Compound & Case & Theory & Remark & Desorption energy E$_{des}$ of the volatile product [eV] \\
\hline
amorphous SiO2 with 4.1 OH per nm² & etch step (*O)SiF3 + MeOH(g) → *OH + SiF3(OCH3)(g) (MeOH breaking the last Si-O back bond; once the site has reacted with 2 HF), at the Si that starts bonded to F at 1.56, F at 1.57, F at 1.57 and O at 1.60 Å, whose 1.60 Å bond breaks, 1.45 nm² cell & HSE06-D3(BJ)//r²SCAN+rVV10 with a CCSD(T) cluster correction & not checked against measurements; a better way to the gas may need less; one patch of a glass that a learned potential made; one site of one small amorphous model; the surface is metastable, as it has a lower form & 0.66 \\